We ran DFT-r2SCAN on NbTa14W (Cmmm) and found that its states at the Fermi level per eV per atom of its element (Ta 5d) is 0.97, its states at the Fermi level per eV per atom of its element (Nb 4d) is 1.03 and its states at the Fermi level per eV per atom of its element (W 5d) is 0.66.

When GeRh5Si2 (Pbam) is calculated with DFT-r2SCAN, the states at the Fermi level per eV per atom of its element (Rh 4d) is 0.70, the states at the Fermi level per eV per atom of its element (Ge 4s) is 0.022, the states at the Fermi level per eV per atom of its element (Ge 4p) is 0.21 and the states at the Fermi level per eV per atom of its element (Si 3p) is 0.14.